amorphous InGaZnO4 of low density (5.53 g/cm³), O atom (bonded to 1 In, 1 Ga and 2 Zn at 1.85 to 2.55 Å), defect-free, quenched sample 1 | LAK on r2SCAN geometries (remark: such values missed their lab check; a learned potential made the glass; the sign means little, as η is near 1) | ¹⁷O C_Q 1.68 MHz